Simulation summary

When gaseous Ti(vinyl)(OMe)3 (name: trimethoxo(vinyl)titanium) is calculated with B2GP-PLYP-D3(BJ)//ωB97X-D3(BJ) (remark: not checked against measurements), the vertical ionization energy is 9.21 eV, the ionization energy (adiabatic) is 7.92 eV, the electron affinity (adiabatic) is 0.30 eV and the vertical detachment energy (VDE) of the anion is 1.03 eV.